With r2SCAN on r2SCAN+rVV10 geometries, we obtain for a surface Mg atom (bonded to 3 F and 3 O; 1.0 Å below the surface's top heavy atom; one of 12 alike) of fluorinated MgO(111), with 13.1 bridging F per nm² a Bader effective charge of magnesium in the ground state of 1.69 e and a final-state Bader charge of Mg, including the core-hole charge of 2.35 e.